Simulation summary

| Crystal | Space group | Method | Nearest neighbours (Te–O) [Å] | Nearest neighbours (Ru–O) [Å] | Nearest neighbours (Rb–O) [Å] |
|---|---|---|---|---|---|
| RuRb2Te3O12 | No. 166 | r2SCAN | 1.89 | 1.97 | 3.01 |